Calculated properties

Formula  Space group  Functional  Largest spin magnetic moment in an atom-centered sphere [μ_B]
KCr(SeO4)2  C2/m, No. 12  DFT (r2SCAN)  2.39